r2SCAN+rVV10 gives a gain peak (mostly the Si-H stretch of SiH bonded to three Si) in the infrared difference spectrum (after less before, reacting groups only, field normal to the surface, 20 cm-1 line width) of the step GeH3CH3(g) → GeH2CH3* + H* (at the two atoms of one dimer (bare Si and bare Si)) on bare silicon (001) surface with a 2×1 reconstruction (2.4 nm² cell) (remark: not checked against measurements; the product may have lower forms) an IR intensity gain per cell, expressed as a single line of equal peak height of 12 km/mol.